Mg₂Sc₂Pt₄B (I4/mmm) was studied in DFT-PBEsol, where its lowest zone-center optical phonon frequency (negative if imaginary) equals -38.05 cm-1.
Within HSE12s, Rh₂ZnAl (P4/mmm) is found to have a volume of 13 Å³/atom.
Within mBEEF, ordered KTe₀.₅S₁.₅ (Cc) (remark: doubtful: it includes the strain energy of another functional's geometry) is found to have an E_form of -0.9 eV/atom.
Rb₂OsO₂F₄ (C2/m) ([010], [100] shear strain component = +0.75%) was studied in r²SCAN+D3(BJ)-ATM (remark: without LO-TO splitting), where its highest optical phonon frequency at Γ equals 957 cm-1.
CaPtSn (P4/nmm) was studied in DFT-r2SCAN, where its calculated band gap Eg equals 0.0 eV.
Ta2CdC (P63/mmc) was studied in PET-MAD-S 1.6 (machine-learned potential), where its C44 equals 84.91 GPa, its νH equals 0.282, its longitudinal acoustic velocity (polycrystalline average) equals 4.739 km s⁻¹, its aggregate shear-wave velocity VS equals 2.613 km s⁻¹ and its elastic Debye temperature θD equals 349.5 K.
TiNbMoSi₆ (P2) was studied in DFT-r2SCAN, where its volume equals 14 Å³/atom.
Within DFT-PBEsol, Na₂NiO₂ (P3̄m1) is found to have an a of 3.067 angstrom, a c of 8.343 angstrom, a calculated density of 3.340 g/cm3 and an average nearest-neighbor distance of 2.115 angstrom.
Y3Al (Pm-3m) was studied in DFT-PBEsol, where its a equals 4.714 angstrom, its calculated density equals 4.657 g/cm3 and its average nearest-neighbor distance equals 3.333 angstrom.
Within DFT-r2SCAN, Mg2EuAs2 (P-3m1) (-1% biaxial strain in the (0001) plane) (remark: without LO-TO splitting) is found to have a highest optical phonon frequency at Γ of 283 cm-1.
Within r²SCAN+rVV10, MoRu₂ (C2/c) is found to have a calculated band gap Eg of 0.0 eV.
Hf₃Ge₃N₈ (R3̄m) (-3% (112̄0) biaxial strain) was studied in DFT-HSE06, where its calculated band gap Eg equals 2.4 eV.
CaThI₄Br₂ (C2) was studied in PET-MAD-S 1.6+D3(BJ) (machine-learned potential), where its volume equals 42 Å³/atom.
Within PET-OMat-S (machine-learned potential), Au₃Ag₂In (P6̄m2) is found to have an E_form of 0.0 eV/atom.
WRu₂Ag (Cmcm) was studied in DFT-PBEsol, where its resistivity ρ at 300 K equals 62 micro-ohm cm.
Within r²SCAN+D3(BJ), Li₃TaSe₂Te₂ (Cmm2) is found to have a volume of 32 Å³/atom.
Gd₃TiO (P4̄m2) was studied in DFT-r2SCAN (remark: doubtful), where its E_form equals -1.1 eV/atom.
Within HSE06+D3(BJ), Ge3SeS5 (P3m1) is found to have a calculated minimum direct energy gap of 1.408 eV.
Within DFT-r2SCAN, ordered Na₀.₂₅Li₀.₇₅HSe (C2) is found to have a volume of 20 Å³/atom.
Within GFN1-xTB (tight binding), ordered Sn₀.₈₇₅Ge₀.₁₂₅ (I4̄2m) (remark: doubtful) is found to have a volume of 21 Å³/atom.
Fe₂PtPd (P4/mmm) was studied in HISS (remark: doubtful: it relaxed to a cell whose proportions differ from the given one's by over 8%), where its total magnetic moment per atom equals 1.9 μ_B/atom.
Within DFT-r2SCAN, SrAg₂P₄ (I4/mmm) (in the unit cell of SrPd₂P₄) is found to have a mean density of states in a window of roughly ±0.2 eV centred on EF of 0.349 states/eV per atom.
Within r²SCAN+D3(BJ)-ATM, Na₃AgCl₃Br (Pm3̄m) is found to have a low-frequency dielectric constant of 7.
Sc3PtGa2Al3 (P-62m) was studied in DFT-PBEsol, where its C33 equals 201.0 GPa, its C44 equals 97.77 GPa, its νH equals 0.210, its longitudinal acoustic velocity (polycrystalline average) equals 6.062 km s⁻¹, its aggregate shear-wave velocity VS equals 3.673 km s⁻¹ and its elastic Debye temperature θD equals 466.8 K.